* B3 BeS: r2SCAN's harmonic phonons, and in part a learned potential's expansion of a structure that it relaxed and DFT didn't ΔEg(ZPR) with r²SCAN phonons -185 meV, Eg(300 K) − Eg(static) with r2SCAN phonons -228 meV, band gap temperature coefficient near 300 K (r2SCAN phonons) -0.284 meV/K